Simulation summary

NiCr2Te4 (C2/m)
functional: GGA-PBE
electronic DOS g(E<sub>F</sub>): 0.620 states/eV per atom
spin polarization near E<sub>F</sub>: 11.92 %
largest on-site spin moment: 2.839 μB

MnFeP2Te6 (R3), sheet, 1 layer
functional: LDA
remark: doubtful
electronic DOS g(E<sub>F</sub>): 0.764 states/eV per atom
spin polarization near E<sub>F</sub>: -25.56 %
largest on-site spin moment: 2.840 μB

TiCrSe2 (P-3m1), (11-20) surface, 3.6 Å film
functional: LDA
electronic DOS g(E<sub>F</sub>): 0.822 states/eV per atom
spin polarization near E<sub>F</sub>: -2.56 %
largest on-site spin moment: 3.152 μB

monoclinic NbFeSe<sub>4</sub> (Cm), ultrathin sheet, 2 layers
functional: PBE+D3(BJ)
remark: doubtful
electronic DOS g(E<sub>F</sub>): 0.294 states/eV per atom

Ni (Fm-3m), (001) surface, 8.7 Å film
functional: GGA-PBEsol
electronic DOS g(E<sub>F</sub>): 1.722 states/eV per atom
spin polarization near E<sub>F</sub>: -81.23 %
largest on-site spin moment: 0.758 μB

monoclinic Cu<sub>5</sub>Pt (C2/m)
functional: r²SCAN
electronic DOS g(E<sub>F</sub>): 0.330 states/eV per atom

hexagonal ordered Ta<sub>0.5</sub>Nb<sub>0.5</sub>N (P-6m2)
functional: r²SCAN+SOC
electronic DOS g(E<sub>F</sub>): 0.167 states/eV per atom
avg. Fermi velocity v<sub>F</sub>: 4.506 10⁵ m/s

monoclinic ordered Cs<sub>0.2</sub>K<sub>0.8</sub>(010) (C2/m), 11.0 Å film
functional: LDA
remark: doubtful
electronic DOS g(E<sub>F</sub>): 1.001 states/eV per atom

Ni2GeSi (P21/m)
functional: GGA-PBE
electronic DOS g(E<sub>F</sub>): 0.269 states/eV per atom

In (Im-3m), (111) surface, 7.7 Å film
functional: r²SCAN+SOC
remark: doubtful
electronic DOS g(E<sub>F</sub>): 0.279 states/eV per atom

orthorhombic CuCoV(010) (Imm2), 10.5 Å film
functional: GGA-PBEsol
electronic DOS g(E<sub>F</sub>): 1.130 states/eV per atom

austenite (iron), (001) facet, 7.0 Å film
functional: GGA-PBE
remark: not the ground state; doubtful
electronic DOS g(E<sub>F</sub>): 0.941 states/eV per atom
spin polarization near E<sub>F</sub>: -29.99 %

Mn3Pt (P63/mmc)
functional: r²SCAN
electronic DOS g(E<sub>F</sub>): 0.449 states/eV per atom

TaTiSi2 (Pmc21), (010) surface, 5.0 Å film
functional: GGA-PBE
electronic DOS g(E<sub>F</sub>): 1.038 states/eV per atom

tetragonal NiCo<sub>2</sub>Si<sub>6</sub>(100) (I4/mmm), 5.6 Å film
functional: GGA-PBE
electronic DOS g(E<sub>F</sub>): 0.431 states/eV per atom

tetragonal MnCoFe<sub>2</sub>(110) (P4/mmm), 5.9 Å film
functional: GGA-PBE
electronic DOS g(E<sub>F</sub>): 1.175 states/eV per atom
spin polarization near E<sub>F</sub>: 11.34 %
largest on-site spin moment: 3.033 μB